Formula & Space group & Method & Result \\
\hline
Ta2PdNi3Al2 & P3m1 & EAM (force field) & polycrystalline shear modulus in the Voigt-Reuss-Hill approximation 22.43 GPa; VRH Young's modulus 63.20 GPa; elastic tensor component C11 129.8 GPa; elastic tensor component C12 106.2 GPa; elastic tensor component C13 90.31 GPa; elastic tensor component C33 227.7 GPa \\
Mo4Ta3V2 & #164 & MACE-MPA-0 (machine-learned potential) & polycrystalline shear modulus in the Voigt-Reuss-Hill approximation 73.75 GPa; VRH Young's modulus 202.2 GPa; elastic tensor component C11 346.4 GPa; elastic tensor component C12 193.1 GPa; elastic tensor component C13 228.7 GPa; elastic tensor component C33 356.4 GPa \\
Co3MoSi2 & #123 & SevenNet-l3i5 (machine-learned potential) & polycrystalline shear modulus in the Voigt-Reuss-Hill approximation 86.32 GPa; VRH Young's modulus 237.9 GPa; elastic tensor component C11 379.2 GPa; elastic tensor component C12 287.8 GPa; elastic tensor component C13 303.5 GPa; elastic tensor component C33 373.6 GPa \\
CN2O2Y2 & #194 & DFT-PBEsol & polycrystalline shear modulus in the Voigt-Reuss-Hill approximation 28.89 GPa; VRH Young's modulus 80.69 GPa; elastic tensor component C11 194.3 GPa; elastic tensor component C12 93.71 GPa; elastic tensor component C13 88.67 GPa \\
ordered Mg0.5Cd0.5S & #164 & MACE-MPA-0 (machine-learned potential) & polycrystalline shear modulus in the Voigt-Reuss-Hill approximation 22.24 GPa; VRH Young's modulus 60.73 GPa; elastic tensor component C11 108.0 GPa; elastic tensor component C12 60.52 GPa; elastic tensor component C13 44.26 GPa; elastic tensor component C33 168.2 GPa \\
GaIn5Sb6 & #21 & PET-MAD-S 1.6 (machine-learned potential) & polycrystalline shear modulus in the Voigt-Reuss-Hill approximation 21.91 GPa; VRH Young's modulus 56.31 GPa; νH 0.285; hardness (Vickers, empirical estimate) 3.308 GPa; longitudinal sound speed in the polycrystalline material 3.605 km/s; vt (polycrystal) 1.977 km/s \\
Ag5Pt2Rh & #156 & MACE-MPA-0 (machine-learned potential) & polycrystalline shear modulus in the Voigt-Reuss-Hill approximation 40.82 GPa; VRH Young's modulus 110.4 GPa; elastic tensor component C11 208.4 GPa; elastic tensor component C12 110.1 GPa; elastic tensor component C13 73.36 GPa; elastic tensor component C33 195.6 GPa \\
AuFe2Y3 & #123 & PET-OMat-S (machine-learned potential) & polycrystalline shear modulus in the Voigt-Reuss-Hill approximation 29.57 GPa; VRH Young's modulus 78.03 GPa; elastic tensor component C11 107.8 GPa; elastic tensor component C12 51.07 GPa; elastic tensor component C13 53.27 GPa; elastic tensor component C33 118.8 GPa \\